Simulation summary

r²SCAN predicts that an O atom (bonded to 1 In, 1 Ga and 2 Zn; 2.90 Å from the defect) at interstitial H (charge -1; as a hydroxyl; nearest metals Ga at 2.4 Å, Ga at 2.5 Å, Zn at 2.5 Å, Ga at 2.6 Å and In at 2.7 Å) in amorphous InGaZnO4 cooled from the melt at 3 K/ps (remark: such values missed their lab check; a learned potential made the glass; metals trap two of the electrons, and in HSE06 such forms are almost never as stable as charge +1; includes a lasting rearrangement of the glass) has a NQCC C_Q for ¹⁷O of -3.77 MHz and an asymmetry parameter η of the electric field gradient tensor of 0.47.